formula & system & theory & substitution energy [eV] \\
\hline
zircon (ZrSiO$_4$) & vanadium substituting for Si, substituted fraction x = 1/8 & HSE06 & 1.73 \\